DFT results

Crystal  Space group  System  Method  Remark  Result
CH on Ru(0001) in the presence of 9.8 nm⁻² of preadsorbed CH  -  A = 1.02 nm²  RPBE//rev-vdW-DF2  the same calculation in rev-vdW-DF2 missed its lab check on clean surfaces  ΔEf [CH4(g)/H2(g) reference] 1.27 eV; change in adsorption energy relative to the clean surface (positive = weaker binding) 0.40 eV
threefold-coordinated Si site (two Si neighbors, one O neighbor) with F added to its dangling bond near the Al2O3/Si(001) boundary  -  in the silicon, 0.6 Å away from interface 1 with Al2O3, top (001) face  HSE06  one site in one model; shallow levels aren't counted; a lower structure may be missing  stable charge state throughout the Si band gap 0.00 e
surface-bound Pt(PF3)4 on PtSi (011) in the b < a < c axis setting, Si-terminated  -  -  detailed balance with unit sticking on optB88-vdW//rev-vdW-DF2  the same calculation in rev-vdW-DF2 missed its lab check on binding energies  log10 of the rate constant for desorption in s⁻¹ at 200 °C 10.1; log10 of the rate constant for desorption in s⁻¹ at 300 °C 11.3; log10 of the rate constant for desorption in s⁻¹ at 400 °C 12.1
γ-InSe  R3m  interstitial Na, with the pure elements as reservoirs  rev-vdW-DF2 with HSE06 band edges  a lower state may be missing; not checked against measurements  ΔHf (EF = E_VBM + Eg/2) -1.09 eV; favored charge state for the Fermi level at the gap center 1 e
4H-SiC  P63mc  O on C's site next to Si on C's site, 4H polytype, charge 0, C1 symmetry, atom: the defect's O, with 2 Si as neighbours  HSE06 at r²SCAN's lattice  -  highest local vibrational mode (LVM) frequency with only this atom allowed to move 828 cm^-1
polar orthorhombic Hf0.5Zr0.5O2 with Sn substituting for 6.25% of the cations  -  one Hf15Zr15Sn2O64 quasi-random supercell as a single-domain (111) film, equibiaxial strain of 0%, Voigt axes set with 1 on the long axis and 3 on the polarization vector counted from the fluorite structure  r²SCAN+rVV10  -  e33^clamped-ion 0.62 C m⁻²; internal-relaxation part of the piezoelectric stress coefficient e33 -2.44 C m⁻²; clamped-ion component C33 of the elastic tensor 438 GPa
low-density a-InGaZnO4 (ρ = 5.24 g/cm³)  -  O atom (bonded to 3 In and 1 Zn; 3.76 Å from the defect) at an O vacancy holding one H (charge -1; as H on metal; the missing O was bonded to 1 In, 1 Ga and 1 Zn; nearest metals Ga at 1.8 Å, Zn at 2.1 Å, In at 2.3 Å, Zn at 2.9 Å and Zn at 3.2 Å)  r2SCAN  not checked against measurements; a learned potential made the glass; it may ionize in a larger cell; metals trap two of the electrons, and in HSE06 such forms are almost never as stable as charge +1; without the cell's charged background, about 0.2 eV higher per unit of positive charge; with the core hole its sign may differ  O 1s binding energy shift in the initial-state approximation, relative to the O mean in the pristine film -0.06 eV; initial-state contribution to the O 1s binding energy shift, referenced to the same atom with no defect present 0.14 eV
interstitial O2 molecule in amorphous In-Ga-Zn oxide (In:Ga:Zn = 4:1:1)  -  adjacent to a void, where the charge 0 state is a triplet O2 molecule with no metal bound to either O  DD-PBE0  a learned potential made the glass; not checked against measurements, and a related check on crystals missed; one site in one model  effective electron correlation energy (U) 0.74 eV
bare Ir(111) following bromine adsorption, 15.7 × 10¹⁴ cm⁻² Br added  -  cell area 0.76 nm²  rev-vdW-DF2//r²SCAN+rVV10  a rebuilt layer, which a real surface needn't reach; r2SCAN+rVV10 missed its lab check on level shifts  work function 6.48 eV; ΔΦ relative to the unmodified surface 0.71 eV
monoclinic zirconia  -  Si–C complex (SiZr–CO), charge +4, at a 3-fold site of O, C1 symmetry, atom: the defect's Si, with 4 O and 1 C as neighbours  r2SCAN  -  highest local vibrational mode (LVM) frequency with only this atom allowed to move 648 cm^-1; ν̃_E (intermediate-stiffness axis, all other atoms fixed) 540 cm^-1; single-atom vibrational frequency in the softest direction with all other atoms frozen 466 cm^-1
gas-phase reaction MoOCl4 + SiCl(OSiH3)3 → Mo(OSi(OSiH3)3)Cl5  -  second reactant: a molecular model of a chloride; surface modeled: silica  transition-state theory with Eckart tunneling on PW6B95-D3(BJ)//ωB97X-D3(BJ)  not checked against measurements  log₁₀ of the second-order rate constant (cm³ molecule⁻¹ s⁻¹) in the infinite-pressure limit at 100 °C -31.5; log₁₀ of the second-order rate constant (cm³ molecule⁻¹ s⁻¹) in the infinite-pressure limit at 200 °C -28.5; log₁₀ of the second-order rate constant (cm³ molecule⁻¹ s⁻¹) in the infinite-pressure limit at 300 °C -26.5; log₁₀ of the second-order rate constant (cm³ molecule⁻¹ s⁻¹) in the infinite-pressure limit at 400 °C -25.1
amorphous In-Ga-Zn oxide (In:Ga:Zn = 5:1:3)  -  O atom (bonded to 2 In and 1 Zn; to 2 In, 1 Ga and 1 Zn without the defect; 2.11 Å from the defect) at an O vacancy holding one H (charge -1; as H on metal; the missing O was bonded to 3 In and 1 Zn; nearest metals In at 1.7 Å, Zn at 2.1 Å, In at 2.5 Å, In at 2.6 Å and In at 3.4 Å)  LAK on r²SCAN geometries  such values missed their lab check; a learned potential made the glass; it may ionize in a larger cell; metals trap two of the electrons, and in HSE06 such forms are almost never as stable as charge +1  ¹⁷O C_Q 3.74 MHz